First-principles data

Al2Tl4MgCa2 (space group P-1) (P-1 order with 67% unlike pairs) was studied in r²SCAN (remark: doubtful: it includes the strain energy of another functional's geometry), where its ΔEf equals -0.16 eV per atom.
Within HSE06+D3(BJ), GeBiTe3 (space group P-31m) is found to have a calculated lowest direct band-gap energy E_dir of 0.776 eV.